{"formula": "B3 aluminum arsenide", "case": "As vacancy (V_As), spin magnetic moments of 1 and 0 μB in charge states +2 and +1, respectively", "xc": "DFT-r2SCAN", "remark": "one charge is never the lowest (negative U); such energies were too low in their lab check", "vertical emission energy for radiative capture of an electron by the defect in charge state +2 [eV]": 1.19, "E_abs for hole photoemission to the valence band from q = +2 (vertical) [eV]": 0.62}